Simulation summary

According to HSE06, a vacancy of Ga next to interstitial H in zinc-blende GaP (F-43m) (in its lowest form at each charge) (remark: not checked against measurements) has an algebraically smallest eigenvalue of P_ij, the elastic dipole tensor, in the 0 charge state (positive if the crystal expands) of -3.0 eV, a middle principal value of the elastic dipole tensor P_ij at q = 0 (positive = expands the crystal) of -3.0 eV and a largest principal value of the elastic dipole tensor in charge state 0 (positive for lattice expansion) of 1.8 eV. According to r²SCAN, interstitial O in 4H-SiC (P63mc) (net spin 1 μB at charge -1 and 0 μB at charge -2, in a metastable form at charge -1) (remark: one charge is never the lowest (negative U); such energies were too low in their lab check) has a vertical optical emission energy, conduction band to defect, charge -1 before capture of 1.31 eV and a vertical valence-band-to-defect transition energy, initial charge -1 of 1.30 eV. At the r2SCAN+rVV10//rev-vdW-DF2 level, the elementary step SiCl3CH3* → SiCl2CH3* + Cl* on the Si-terminated (210) surface of HfSi (cell with b < c < a) (remark: the same calculation in rev-vdW-DF2 missed its lab check) shows an intrinsic activation energy of the surface step, from the adsorbed reactant of 0.36 eV and a transition-state energy relative to the gas-phase reactant of -0.39 eV. At the LAK on r2SCAN geometries level, an O atom (of a hydroxyl; neighbours Zn at 2.20 Å (which has 4 O), In at 2.21 Å (5 O), In at 2.26 Å (5 O); H at 0.975 Å; 0.97 Å from the defect) at interstitial H (charge +1; as a hydroxyl; nearest metals Zn at 2.6 Å, In at 2.6 Å, In at 2.7 Å, Zn at 2.9 Å and Zn at 3.1 Å) in low-density amorphous InGaZnO4 (5.24 g/cm³) (remark: such values missed their lab check; a learned potential made the glass) shows a ¹⁷O QCC (C_Q) of -6.10 MHz and an asymmetry parameter η of the electric field gradient tensor of 0.43.